First-principles data

[r2SCAN on a learned potential's paths] Ba3Sc2O5S in #123, Ba vacancy hopping, ion charge: 2, path: the easiest: activation barrier for hopping = 1.94 eV